First-principles data

NaPb2BiSe4 (P2/m) / r²SCAN+rVV10 / shortest Na–Se distance: 2.93 Å / shortest Bi–Se distance: 2.94 Å / shortest Pb–Se distance: 3.05 Å
Rb2H2Te (C2/c) / r²SCAN+rVV10 / minimum H–H interatomic distance: 0.75 Å / shortest Rb–H distance: 3.44 Å / shortest Rb–Te distance: 3.64 Å
C8H10K2O10 (P21/c) / r²SCAN+rVV10 / shortest H–O distance: 0.97 Å / shortest H–C distance: 1.09 Å / shortest C–O distance: 1.23 Å / shortest K–O distance: 2.56 Å
Cu2ZnAlTe4 (I-42m) / r²SCAN+rVV10 / shortest Cu–Te distance: 2.55 Å / shortest Zn–Te distance: 2.62 Å / shortest Al–Te distance: 2.63 Å
Hg5Sb2Br5 (P-1) / r²SCAN+rVV10 / shortest Sb–Br distance: 2.68 Å / shortest Hg–Sb distance: 2.69 Å / shortest Hg–Br distance: 2.71 Å / minimum Hg–Hg interatomic distance: 2.80 Å
Ir5Ti2Si (Pbam) / r2SCAN / shortest Ir–Si distance: 2.47 Å / shortest Ti–Ir distance: 2.64 Å
Al2Cu3PdHf2 (P3m1) / r2SCAN / shortest Cu–Al distance: 2.50 Å / shortest Pd–Al distance: 2.57 Å / shortest Hf–Cu distance: 2.65 Å
Au3CuF9 (C2221) / r2SCAN / shortest Cu–F distance: 1.88 Å / shortest Au–F distance: 1.92 Å
PbCsI2Br (I4/mcm) / r²SCAN+rVV10 / shortest Pb–Br distance: 2.98 Å / shortest Pb–I distance: 3.16 Å / shortest Cs–I distance: 3.89 Å
InCd2CsBr8 (P-1) / r²SCAN+rVV10 / shortest In–Br distance: 2.63 Å / shortest Cd–Br distance: 2.67 Å / shortest Cs–Br distance: 3.60 Å
LiSn2SeS3 (R-3m) / r2SCAN / shortest Li–S distance: 2.40 Å / shortest Sn–S distance: 2.59 Å / shortest Li–Se distance: 2.73 Å
Sc2(SO3)3 (P63/m) / r2SCAN / shortest S–O distance: 1.52 Å / shortest Sc–O distance: 2.02 Å
SnAlLa2 (Amm2) / r2SCAN / shortest Al–Sn distance: 2.80 Å / shortest La–Al distance: 3.33 Å / shortest La–Sn distance: 3.35 Å
InIrCoSc (F-43m) / r2SCAN / shortest Co–In distance: 2.76 Å / shortest Sc–Co distance: 2.76 Å / shortest Sc–Ir distance: 2.76 Å
Ag3SO4Cl (P-43m) / r2SCAN / shortest S–O distance: 1.49 Å / shortest Ag–Cl distance: 2.60 Å
Au2ZnO4 (I41/a) / r2SCAN / shortest Au–O distance: 2.01 Å / shortest Zn–O distance: 2.08 Å